Calculated properties

rev-vdW-DF2 gives substitutional defect Re_Pt in an unsupported 1T-PtSe<sub>2</sub> sheet one monolayer thick (remark: such values missed their lab check) a transition level above valence band (+1/0) of 0.13 eV, a transition level below conduction band (+1/0) of 1.17 eV, a transition level relative to the vacuum level (+1/0) of -5.73 eV, a transition level above valence band (0/-1) of 1.37 eV, a transition level below conduction band (0/-1) of -0.07 eV and a transition level relative to the vacuum level (0/-1) of -4.49 eV. RPBE//r2SCAN+rVV10 predicts that the reaction Sb (adatom) + As (top layer) → Sb (top layer) + As (adatom) (an adatom's exchange into the top layer) on clean Si(001)-2×1, with its top layer of As (2.36 nm² cell) (remark: not checked against measurements) has a reaction energy of 1.14 eV and a reaction energy (to the product, at the best site found) of 0.35 eV. DFT-LDA gives wurtzite-type Ga<sub>0.75</sub>Sc<sub>0.25</sub>N with boron substituted on 12.5% of the cation sites (0 GPa, Ga<sub>30</sub>Sc<sub>12</sub>B<sub>6</sub>N<sub>48</sub> quasirandom supercell, single configuration, one polar domain) (remark: not checked against measurements) an elastic constant C11 of 277 GPa, an elastic constant C12 of 141 GPa, an elastic constant C13 of 125 GPa, an elastic constant C33 of 248 GPa and an elastic constant C44 of 83 GPa. r2SCAN with HSE06 band edges gives Ar in an interstitial position in 4H-silicon carbide (remark: the carriers may be the host's own; a lower state may be missing) a highest stable charge of 2 e and a lowest stable charge of 0.00 e. r2SCAN meta-GGA gives a Zn atom (with a share of the trapped electrons; neighbours O at 1.94, 2.00 and 2.36 Å; nearest metal Ga at 2.42 Å; 1.54 Å from the defect) at an O vacancy (charge 0; the missing O was bonded to 1 Ga and 3 Zn; nearest metals Ga at 1.5 Å, Zn at 1.5 Å, Zn at 2.6 Å, Zn at 2.7 Å and Ga at 3.6 Å) in InGaZnO<sub>4</sub> in the amorphous state (remark: not checked against measurements; a learned potential made the glass; with the core hole its sign may differ) an initial-state Zn 1s binding-energy shift (relative to its element's mean in the defect-free film) of 0.97 eV and an initial-state Zn 1s binding-energy shift (relative to the same atom without the defect) of 0.59 eV. HSE06-D3//r2SCAN+rVV10 predicts that SiH2(NHtBu)2 adsorbed on hydroxylated α-Al2O3(0001), with 15.3 bridging OH per nm² (coverage 0.73 per nm², intact) (remark: not checked against measurements) has an adsorption energy (negative if bound) of -1.13 eV. r2SCAN+rVV10 gives a free-standing (001) slab of tetragonal (P42/nmc) Hf<sub>0.5</sub>Zr<sub>0.5</sub>O<sub>2</sub> with 6 cation layers (Miller indices referred to a 3.6 × 3.6 × 5.2 Å cell, alternating Hf and Zr planes, 2 H<sub>2</sub>O adsorbed per 26 Å² cell on each surface) (remark: not checked against measurements; it may have no barrier to the lower form; only metastable) a mean bond length of OH bound to 2 cations (at the surface) of 2.21 Å, a mean Bader charge of OH bound to 2 cations (at the surface) of -0.70 e, a mean bond length of H2O bound to 1 cation (at the surface) of 2.35 Å and a mean Bader charge of H2O bound to 1 cation (at the surface) of 0.01 e. CCSD(T)//PBE0-D3(BJ) predicts that the gas-phase reaction TaCl3(OH)2 → TaCl2(OH)2 + Cl has a bond dissociation enthalpy at 298 K of 389.4 kJ/mol. ωB97M-V//r2SCAN+rVV10 gives the reaction GeH4(g) + Cl* → H* + GeH3Cl(g) (exchange with a surface group; the two bonds swap partners) at a surface Si atom on biaxially strained Cl-covered Si(001)-(2×1), ε = +3.0% (periodic surface cell, 2.51 nm²) (remark: not checked against measurements) an adsorption energy before reaction (negative if bound) of -0.14 eV, a reaction energy (from the separated reactants to the separated products) of 0.26 eV, a reaction energy (from the separated reactants to the adsorbed products, before desorption) of -0.07 eV and a desorption energy of the gaseous product of 0.33 eV. r2SCAN+rVV10 predicts that the band of the symmetric C-H stretch of CH3 bonded to Si (the lower in wavenumber of 2 such; one mode per cell) at the reacting site after the step O-H* + SiMe2(NMe2)2 → O-SiMe2(NMe2)* + HNMe2 on hydroxylated (-111) face of monoclinic-phase HfO<sub>2</sub> with singly coordinated OH at 2.3 nm⁻² and bridging OH at 2.3 nm⁻² (supercell cross-section 1.3 nm²) (remark: not checked against measurements; the product may have lower forms) has an infrared intensity (per cell, field normal to the surface) of 0.0 km/mol. PBE0-D3(BJ) predicts that the gas-phase reaction ReCp(CO)2(NH3) → ReCp(CO)(NH3) + CO (remark: not checked against measurements) has a bond dissociation enthalpy at 298 K of 290.1 kJ/mol and a reaction entropy at 298 K and 1 bar of 162 J/(mol K). RPBE ΔSCF on r2SCAN+rVV10 geometries predicts that a surface Mo atom (bonded to 10 Mo, and to Hf of the adsorbate; 0.1 Å above the adsorbate-free surface's top heavy atom) beside intact adsorbed HfCp2Me2 on clean Mo(110) surface (surface coverage 0.89 nm⁻²) (remark: its lab check passed, but had no case like this; partly dissociated, with a bond stretched by over 18%; at best metastable, as a reacted form is lower) has a core-level Mo 3d5/2 binding energy (from the Fermi level, calibrated to one measured line) of 227.74 eV and a core-level Mo 3d5/2 binding-energy shift (relative to the substrate's own line) of -0.15 eV.